First-principles data

Si(100)(2×1)-Br, one Br atop each dimer atom, etch step (*Si)2(*SiBr)SiBr + H(g) → Si-H-Si, with the radical bridging the two atoms whose bond has parted (H• breaking the Si-Si back bond), 1.18 nm² supercell / HSE06-D3(BJ)//r²SCAN+rVV10 with a CCSD(T) cluster correction (remark: not checked against measurements) / adsorption energy before reaction (negative if bound): -0.02 eV / energy of reaction, separated reactants to product: -0.57 eV
amorphous SiO$_{2}$ surface bearing 4.1 OH per square nanometre, etch step (*O)3Si(OH) + COF2(g) → (*O)3SiF + COF(OH)(g) (COF2 replacing OH), Si site with initial Si–O bond lengths of 1.59, 1.61, 1.64 and 1.65 Å, cell area 1.45 nm² / r²SCAN+rVV10 (remark: not checked against measurements; one patch of a glass that a learned potential made; one site of one small amorphous model; the surface is metastable, as it has a lower form) / adsorption energy before reaction (negative if bound): -0.52 eV / reaction energy from the separated reactants to the separated products: -0.72 eV / reaction energy to the adsorbed products, referenced to the separated reactants, excluding desorption: -1.13 eV / energy change on desorption of the gaseous product: 0.41 eV